Simulation summary

Crystal, Space group, Method, Result
triclinic C12H11BrO4S, "P-1, no. 2", r²SCAN+rVV10, average Bader charge of C 0.21 e; average Bader charge of H 0.10 e; average Bader charge of O -1.22 e; average Bader charge of S 1.38 e; average Bader charge of Br -0.11 e
monoclinic HgHfGeO5, "C2/c, no. 15", DFT-r2SCAN, average Bader charge of Hg 1.12 e; average Bader charge of Hf 2.79 e; average Bader charge of Ge 2.49 e; average Bader charge of O -1.28 e
tetragonal Sr2PdPt4As3, "P-4m2, no. 115", DFT-r2SCAN, average Bader charge of Sr 1.45 e; average Bader charge of Pd -0.22 e; average Bader charge of Pt -0.66 e; average Bader charge of As -0.01 e
monoclinic KSn5Br11, "C2/m, no. 12", r²SCAN+rVV10, average Bader charge of K 0.89 e; average Bader charge of Sn 1.18 e; average Bader charge of Br -0.62 e
rhombohedral Sc4PtAgAu2, "R-3m, no. 166", DFT-r2SCAN, average Bader charge of Sc 1.64 e; average Bader charge of Pt -2.09 e; average Bader charge of Ag -1.01 e; average Bader charge of Au -1.72 e
tetragonal Mg2RhH5, "P4/nmm, no. 129", DFT-r2SCAN, average Bader charge of Mg 1.68 e; average Bader charge of Rh -0.94 e; average Bader charge of H -0.48 e
hexagonal RuAl5, "P-62m, no. 189", DFT-r2SCAN, average Bader charge of Ru -3.84 e; average Bader charge of Al 0.77 e
tetragonal Sr2PtZn4Ge3, "P-4m2, no. 115", DFT-r2SCAN, average Bader charge of Sr 1.40 e; average Bader charge of Pt -1.07 e; average Bader charge of Zn 0.15 e; average Bader charge of Ge -0.78 e
orthorhombic La2MoN3, "Immm, no. 71", DFT-r2SCAN, average Bader charge of La 1.79 e; average Bader charge of Mo 1.32 e; average Bader charge of N -1.63 e
orthorhombic Ba2SrGe2, "Immm, no. 71", DFT-r2SCAN, average Bader charge of Ba 1.10 e; average Bader charge of Sr 1.26 e; average Bader charge of Ge -1.73 e
RaSrTe2, R-3m, r²SCAN+rVV10, average Bader charge of Ra 1.43 e; average Bader charge of Sr 1.50 e; average Bader charge of Te -1.46 e
hexagonal Y3Mg3RhPd2, "P-62m, no. 189", DFT-r2SCAN, average Bader charge of Y 1.59 e; average Bader charge of Mg 1.36 e; average Bader charge of Rh -3.60 e; average Bader charge of Pd -2.61 e
orthorhombic CrCmS3, "Pnma, no. 62", DFT-r2SCAN, average Bader charge of Cr 1.39 e; average Bader charge of Cm 1.86 e; average Bader charge of S -1.09 e
rhombohedral Y8Sb3Te4S, "R-3m, no. 166", r²SCAN+rVV10, average Bader charge of Y 1.68 e; average Bader charge of Sb -1.90 e; average Bader charge of Te -1.49 e; average Bader charge of S -1.82 e
tetragonal NbRh4Ga5, "P4/mmm, no. 123", DFT-r2SCAN, average Bader charge of Nb 0.63 e; average Bader charge of Rh -0.69 e; average Bader charge of Ga 0.43 e
tetragonal V2RhPd2, "I4/mmm, no. 139", DFT-r2SCAN, average Bader charge of V 1.05 e; average Bader charge of Rh -1.07 e; average Bader charge of Pd -0.51 e
Rb2TlVSe4, I-42m, r²SCAN+rVV10, average Bader charge of Rb 0.80 e; average Bader charge of Tl 0.52 e; average Bader charge of V 1.44 e; average Bader charge of Se -0.89 e
monoclinic V2CoPt2, "C2/m, no. 12", DFT-r2SCAN, average Bader charge of V 1.17 e; average Bader charge of Co 0.01 e; average Bader charge of Pt -1.17 e
orthorhombic Sr2YS3, "Fddd, no. 70", r²SCAN+rVV10, average Bader charge of Sr 1.43 e; average Bader charge of Y 1.88 e; average Bader charge of S -1.58 e
orthorhombic VCo3Zn2, "Cmmm, no. 65", DFT-r2SCAN, average Bader charge of V 1.04 e; average Bader charge of Co -0.40 e; average Bader charge of Zn 0.08 e
rhombohedral W3Mn20C6, "R-3m, no. 166", DFT-r2SCAN, average Bader charge of W 0.09 e; average Bader charge of Mn 0.42 e; average Bader charge of C -1.45 e
SmNiGa4, Cmcm, DFT-r2SCAN, average Bader charge of Sm 1.44 e; average Bader charge of Ni -0.72 e; average Bader charge of Ga -0.18 e
tetragonal CaRhZnSi2, "I-4m2, no. 119", DFT-r2SCAN, average Bader charge of Ca 1.39 e; average Bader charge of Rh -1.02 e; average Bader charge of Zn 0.12 e; average Bader charge of Si -0.25 e
orthorhombic SrMgAgIn2, "Imm2, no. 44", DFT-r2SCAN, average Bader charge of Sr 1.39 e; average Bader charge of Mg 1.39 e; average Bader charge of Ag -1.24 e; average Bader charge of In -0.77 e